According to r²SCAN-D4/SMD//B3LYP-D4, hydrolytic cleavage of the silicon–oxygen bond of the SiO<sub>2</sub> model compound Si(OSiH<sub>3</sub>)<sub>2</sub>(OH)-OSiH<sub>3</sub> facilitated by aqueous H<sub>2</sub>SO<sub>4</sub> (associative mechanism, 3 additional explicit waters, preformed etchant complex at 1 mol/L) (remark: this method missed its lab check) has a Gibbs energy barrier at 25 °C (largest rise from the reactants or any minimum reached first) of 73.3 kJ/mol and a log10 of the Eyring rate per bond in s⁻¹ (25 °C, 1 mol/L of preassociated etchant) of 0.0.